Computed values

compound & space group & method & result \\
\hline
tetragonal Ni₅ZnTe₂ & I4/mmm & r2SCAN & shear elastic modulus 22 GPa; modulus of elasticity in tension 54 GPa \\
Ba23CuW7ReO48 & F-43m & r2SCANh & calculated band gap including spin-orbit coupling 1.17 eV; mass per unit volume 6.67 g/cm³; energy relative to competing phases 104 meV atom⁻¹ \\